Simulation summary

| crystal | space group | theory | result |
|---|---|---|---|
| Pd3 Sc2 Zr1 | Cmmm | r2SCAN meta-GGA | number of electrons in occupied 3d states per Sc atom 1.7; barycentre of the filled part of the Sc 3d band referenced to the Fermi energy -2.44 eV; number of electrons in occupied 4d states per Zr atom 2.9; barycentre of the filled part of the Zr 4d band referenced to the Fermi energy -2.58 eV; number of electrons in occupied 4d states per Pd atom 9.2; barycentre of the filled part of the Pd 4d band referenced to the Fermi energy -3.79 eV |
| La3Rh2PdSn3 | P-62m | r2SCAN meta-GGA | main component Vzz of the EFG tensor at La -8.68 ×10²¹ V/m²; asymmetry parameter of the electric field gradient at La 0.70; magnitude of CQ(La) 43.2 MHz; highest ν_NQR(La) 8.77 MHz; main component Vzz of the EFG tensor at Rh 17.2 ×10²¹ V/m²; asymmetry parameter of the electric field gradient at Rh 0.00 |